Simulation summary

ZrSiO4 (I41/amd), Ni on Si's site; HSE06; r_min(Ni–O), charge state q = +1 1.68 Å; off-center distance of the Ni dopant, charge state +1 0.00 Å; r_min(Ni–O), charge state q = 0 1.73 Å; off-center distance of the Ni dopant, charge state 0 0.00 Å; r_min(Ni–O), charge state q = -1 1.79 Å; off-center distance of the Ni dopant, charge state -1 0.00 Å